Computed values

With r2SCAN with HSE06 band edges, we obtain for an oxygen-site vacancy (V(O)) in xenotime TbPO4 (in the growth that favours it most) (remark: further charges may be stable) a defect formation enthalpy with the Fermi energy at midgap of 1.27 eV.